* hydroxylated monoclinic HfO2(-111), with 2.3 terminal OH and 2.3 bridging OH per nm², reaction O-H* + Ru(EtCp)2 → O-Ru(EtCp)* + EtCpH (Ru(EtCp)2 = bis(ethylcyclopentadienyl)ruthenium) at a full inhibitor layer of (dimethylamino)trimethylsilane (bound by SiMe3(NMe2) + H* → SiC3H9* + C2H7N; 3.1 per nm²), 1.31 nm² cell: optB88-vdW//r2SCAN+rVV10 (remark: not checked against measurements; from a constrained structure, not a true saddle) transition-state level, with the zero of energy at the separated reactants 5.41 eV, shift of the transition-state energy by the inhibitor, inhibited less uninhibited surface, each at its best site 4.67 eV
* Cu (111), bare, reaction C12H28NSi* + H2 → SiMe2(nOct)(NMe2) + H* at a full inhibitor layer of (dimethylamino)dimethyl(octyl)silane (bound by SiMe2(nOct)(NMe2) → SiC12H28N* + ½ H2; 1.3 per nm²), 1.48 nm² supercell: optB88-vdW//r2SCAN+rVV10 (remark: r2SCAN+rVV10 missed its lab check on layers' densities and losses; crowded by its periodic images) transition-state level, with the zero of energy at the separated reactants 0.69 eV, largest on-path barrier, referenced to a local minimum along the path 0.82 eV